{"formula": "amorphous InGaZnO₄", "case": "In atom (bonded to 5 O; 3.78 Å from the defect) at an O vacancy holding one H (charge +1; as H on metal; the missing O was bonded to 1 In, 1 Ga and 1 Zn; nearest metals Ga at 1.8 Å, Zn at 2.1 Å, In at 2.4 Å, Zn at 3.0 Å and Ga at 3.5 Å)", "xc": "HSE06 on r2SCAN geometries", "remark": "such values missed their lab check, which had only other elements; a learned potential made the glass; includes a lasting rearrangement of the glass; the sign means little, as η is near 1", "quadrupole coupling C_Q of ¹¹⁵In [MHz]": 194}